DFT results

With r2SCAN+U, we obtain for Cu$_8$Lu$_3$O$_{16}$ [P$\bar{4}$] a calculated electronic band gap of 0.16 eV.
With r2SCAN, we obtain for Ni$_9$VTi$_2$ [P$\bar{6}$m2] a calculated electronic band gap of 0.00 eV.